First-principles data

We ran r2SCAN+U+rVV10 on tetragonal Mn2VO(PO4)2 (I4cm) and found that its net magnetic moment μ is 0.00 μB per atom.